a-Al₂O₃ slab with 7.2 surface OH per nm², reaction O-H* + MoF6 → O-MoF5* + HF at a full inhibitor layer of acetic acid (bound by AcOH + OH* → C2H3O2* + H2O; 5.4 per nm²), supercell area 1.11 nm², p_gas = 10 Pa; transition-state theory on rev-vdW-DF2//r²SCAN+rVV10 (remark: not checked against measurements; from a constrained structure, not a true saddle; its electronic state is in doubt; one patch of a glass that a learned potential made; the constraint may raise the top; the reference layer relaxed to a lower form; the slab has a lower form; the true top may be higher; with estimated vibrations); log10 of the net rate per site in s⁻¹, ignoring competing reactions (250 °C): -26.8; log10 of the net rate per site in s⁻¹, ignoring competing reactions (400 °C): -21.1; log10 of the net rate per site in s⁻¹, ignoring competing reactions (550 °C): -17.4
clean TiN(100) surface, reaction [C5H7O2]* + RuO4 → [C5H7O2]O2RuO2* at a full inhibitor layer of acetylacetone (enol) (bound by Hacac → C5H7O2* + ½ H2; 3.4 per nm²), supercell area 1.78 nm², p_gas = 10 Pa; transition-state theory on rev-vdW-DF2//r²SCAN+rVV10 (remark: not checked against measurements; each molecule is taken to wait as the bound ion; its electronic state is in doubt; the adsorbed precursor is ionized, so this holds only at about one per cell; the product can fall back, so it assumes a further step that takes 1 s; with estimated vibrations); log10 of the net rate per site in s⁻¹, ignoring competing reactions (150 °C): -3.1; log10 of the net rate per site in s⁻¹, ignoring competing reactions (250 °C): -0.9; log10 of the net rate per site in s⁻¹, ignoring competing reactions (350 °C): -1.9